DFT results

When Mg on Ga's site next to a vacancy of As in zinc-blende GaAs (F-43m) (charge +1, spin 1/2, about C3v symmetry, nucleus: Ga with 4 As at 2.47 to 2.49 Å, 3.82 Å from the atom with the most spin, mean of 3 alike) is calculated with hybrid DFT (HSE06) (remark: this charge is never the stable one; not fully relaxed; the isotropic part lacks core polarization), the isotropic hf interaction constant a of ⁶⁹Ga is 14.6 MHz and the Ga-69 dipolar hyperfine constant A_dip (A∥ = A_iso + 2A_dip) is 1.43 MHz.
We ran hybrid DFT (HSE06) on the Mg_Ga–Zn_Ga pair in β-gallia (C2/m, #12) (charge -1, spin 1/2, on the Ga site with 4 O at a mean 1.84 Å and the Ga site with 6 O at a mean 2.00 Å, about C1 symmetry, nucleus: Ga with 4 O at 1.83 to 1.86 Å, 3.3 Å from the atom with the most spin) (remark: the isotropic part lacks core polarization) and found that its isotropic hf interaction constant a of ⁶⁹Ga is -15.4 MHz and its Ga-69 dipolar hyperfine constant A_dip (A∥ = A_iso + 2A_dip) is 0.50 MHz.
We ran PBEsol on HSE06 geometries on Ca on Ga's site next to Ca on Ga's site in wurtzite GaN (P63mc) (charge -1, spin 1/2, about Cs symmetry, nucleus: Ga with 4 N at 1.94 to 1.96 Å, 3.36 Å from the atom with the most spin) (remark: the isotropic part lacks core polarization) and found that its isotropic hf interaction constant a of ⁶⁹Ga is -14.1 MHz and its Ga-69 dipolar hyperfine constant A_dip (A∥ = A_iso + 2A_dip) is 0.57 MHz.
We ran r2SCAN on HSE06 geometries on a P_Ga center in zinc blende gallium(III) phosphide (F-43m, #216) (charge +1, spin 1/2, about C3v symmetry, nucleus: Ga with 4 P at 2.34 to 2.36 Å, 2.34 Å from the atom with the most spin, mean of 3 alike) (remark: the isotropic part lacks core polarization; in a test radical the isotropic part was over 25% off the all-electron value) and found that its isotropic hf interaction constant a of ⁶⁹Ga is -33.4 MHz and its Ga-69 dipolar hyperfine constant A_dip (A∥ = A_iso + 2A_dip) is 1.44 MHz.